monolayer SnSe2 on a polar monolayer of α-In2Se3-type In2Te3, 2×2 on √3×√3 cells, rotated by 30°, the polar layer strained to fit, as the polar layer's dipole switches from away from SnSe2 to toward it by optB86b-vdW (remark: not checked against measurements; rough, as the gap is nearly or fully closed) -> change in the electric potential rise from the lower to the upper vacuum region 1.285 V, change in the site-averaged electrostatic potential difference (SnSe$_{2}$ minus polar layer) 0.486 V